Simulation summary

PtNi3 (Cmmm, no. 65), Cu substituting for Ni (next to 8 Ni and 4 Pt), with 16.7% copper; AM05 (remark: doubtful); total spin moment per cell: 3.48 μB